Computed values

Q: What does r²SCAN on r²SCAN+rVV10 geometries give for a C atom (in C8H10O2Ru; bonded to 3 H and C; one of 2 alike) of the adsorbed product of the step Ru(dmbd)(CO)3 → Ru(dmbd)(CO)2* + CO* (dmbd = 2,3-dimethylbutadiene) on bare Ru(0001) (coverage 0.99 per nm²) (remark: the product may have lower forms)?
A: The Bader charge on C in the ground state is 0.03 e and the CLS_max − CLS_min for C 1s over like atoms (initial state) is 0.16 eV.

Task: estimate the r²SCAN on r²SCAN+rVV10 geometries result for a C atom (in a molecule with no bond to the surface; bonded to 2 C; one of 2 alike) of intact adsorbed 3-hexyne on α-cristobalite SiO2(101) slab with single (Q3) silanols at a coverage of 4.9 nm⁻² (coverage 0.61 per nm²).
Answer: Bader charge on C in the ground state -0.66 e, Bader charge of C with the core hole (hole charge included) -1.30 e and change in adsorbate Bader electron population from the ground state to the core-hole state (overestimates electron transfer) 0.07